DFT results

Formula  Space group  System  Functional  Calculated E_gap [eV]
SrCa2In2As4  P-1, No. 2  C2/m order  hybrid DFT (HSE06)  0.9